When Eu₂LiN₂Rh in No. 47 is calculated with r2SCAN, the V/N is 17 Å3/atom.

We ran r2SCAN on Zr6Ru7Ga16 in Fm-3m and found that its mean net atomic charge of Zr from Bader analysis is 1.46 e, its mean net atomic charge of Ru from Bader analysis is -1.09 e and its mean net atomic charge of Ga from Bader analysis is -0.07 e.

We ran r2SCAN on In₃Pt₂SnSr₂ in No. 8 and found that its interband imaginary permittivity ε″ at 3 eV is 11 and its interband imaginary permittivity ε″ at 5 eV is 4.9.

We ran r2SCAN on Ca₅CuZn₄ in No. 123 and found that its density of states at the Fermi level is 0.66 per eV per atom.

We ran r2SCAN on NaLiZrSe3 in P21/m and found that its shortest Li–Se distance is 2.56 angstrom, its shortest Zr–Se distance is 2.58 angstrom and its shortest Na–Se distance is 2.90 angstrom.

When C30H22 in P-1 is calculated with r2SCAN+rVV10, the hole effective mass mh* at 17° from [010] is 2.4 m0 and the hole eff. mass (9° from [11̄1̄]) is 5.4 m0.

We ran r2SCAN+rVV10 on KIrH2Cl8 in P-1 and found that its net magnetic moment μ is 0.0 μB per atom.

We ran r2SCAN on Ag₂Pd₅W in No. 139 and found that its N_5d(EF) of W in states/(eV·W atom) is 2.23, its N_4d(EF) of Pd in states/(eV·Pd atom) is 0.40 and its N_4d(EF) of Ag in states/(eV·Ag atom) is 0.11.

When AuGe₂Sr in No. 63 is calculated with r2SCAN, the shear modulus G is 20.2 GPa, the E is 55.1 GPa, the Poisson's ratio ν is 0.36, the volumetric mass density is 7.77 g/cc, the inverse volume compressibility is 64.1 GPa and the AU is 2.1.

When BeF₃K in No. 19 is calculated with r2SCAN, the density of states effective mass for electrons is 0.62 m0, the effective density of states in the conduction band at room temperature is 1.2e+19 cm^-3, the spacing of the two lowest CBs is 0.83 eV, the hole effective mass is 16 m0, the valence band DOS mass is 20 m0 and the valence-band effective DOS at room temperature is 2.2e+21 cm^-3.

We ran r2SCAN+rVV10 on C₁₄H₁₂Fe₂N₂O₆ in No. 14 and found that its V/N is 11 Å3/atom.

When Cl₃H₄NYb in No. 146 is calculated with r2SCAN, the shortest N–H distance is 1.03 angstrom, the shortest H–Cl distance is 2.38 angstrom and the shortest Yb–Cl distance is 2.70 angstrom.